DFT results

Compound	Space group	Theory	Result
CeAc2CoO6	P2_1/c, monoclinic	r2SCAN+U shifted to the HSE06 gap	static index of refraction (electronic only) 2.10; optical permittivity ε_opt 4.40; n at 589 nm 2.15; long-wavelength birefringence 0.027; Δn at 589 nm 0.029; Abbe's number 26
La3Ni8Sn	R3m	DFT (r2SCAN)	V/N 15.7 Å³/atom